Calculations on a rhenium atom occupying a tin lattice site in L12 SnPt3 [No. 221] (1 in every 8 substituted) with DFT-r2SCAN yield a substitution energy of 2.40 eV.
Calculations on Sb_Si in Co₂AlSi₂ [P3̄m1, No. 164] (1 in 18) with DFT-r2SCAN yield a substitution energy of 1.72 eV.